At the optB88-vdW//rev-vdW-DF2 level, Al(CH₃CH(CH₂)CH₃)2(CH₂CHCH₂)/Al-terminated Ni₂Al₃(101̄1) (remark: the same calculation in rev-vdW-DF2 missed its lab check on binding energies; some starts fell apart, so it may be short-lived) shows a Gibbs free energy change on adsorption (harmonic) at 200 °C and 10 Pa of -1.05 eV, a Gibbs free energy change on adsorption (harmonic) at 300 °C and 10 Pa of -0.73 eV and a Gibbs free energy change on adsorption (harmonic) at 400 °C and 10 Pa of -0.42 eV.

At the optB88-vdW//rev-vdW-DF2 level, Al(dmap)(CH3)2 adsorbed on Al/Cu-terminated η2-CuAl(001) (axes b < c < a) (dmap: 1-dimethylamino-2-propoxide) (remark: the same calculation in rev-vdW-DF2 missed its lab check on binding energies) shows a Gibbs free energy change on adsorption (harmonic) at 200 °C and 10 Pa of -0.45 eV, a Gibbs free energy change on adsorption (harmonic) at 300 °C and 10 Pa of -0.14 eV and a Gibbs free energy change on adsorption (harmonic) at 400 °C and 10 Pa of 0.17 eV.